Q: What does CCSD(T)//ωB97X-D3(BJ) give for the gas-phase dissociation SeF5 → SeF4 + F (remark: not checked against measurements)?
A: The BDE(0 K) is 1.20 eV.

Q: What does r2SCAN-D4//ωB97X-D3(BJ) give for the gas-phase dissociation MgCl(NHtBu) → MgCl + NHtBu (remark: not checked against measurements)?
A: The BDE(0 K) is 3.05 eV.

Task: estimate the CCSD(T)//ωB97X-D3(BJ) result for the IrBr2 + Br channel of gas-phase IrBr3 dissociation (remark: not checked against measurements).
Answer: BDE(0 K) 2.01 eV

Q: What does B2GP-PLYP-D3(BJ)//ωB97X-D3(BJ) give for the gas-phase dissociation OPh → Ph + O (parent molecule: phenoxyl radical) (remark: not checked against measurements; spin-contaminated)?
A: The BDE(0 K) is 5.21 eV.

Task: estimate the PBE0-D3(BJ)//ωB97X-D3(BJ) result for the gas-phase dissociation Ti(OMe)3(SMe) → Ti(OMe)3 + SMe (remark: not checked against measurements).
Answer: BDE(0 K) 2.82 eV

Task: estimate the PBE0-D3(BJ)//ωB97X-D3(BJ) result for the gas-phase dissociation SnMe3(NH2) → SnMe3 + NH2 (remark: not checked against measurements).
Answer: BDE(0 K) 3.18 eV

Task: estimate the B2GP-PLYP-D3(BJ)//ωB97X-D3(BJ) result for bond scission in a free Co(CO)(NO)(OH2) molecule to form Co(NO)(OH2) and CO (remark: not checked against measurements).
Answer: BDE(0 K) 1.41 eV

Q: What does r2SCAN-D4//ωB97X-D3(BJ) give for the gas-phase dissociation Mo(C2H4) → Mo + C2H4 (remark: not checked against measurements)?
A: The BDE(0 K) is 0.88 eV.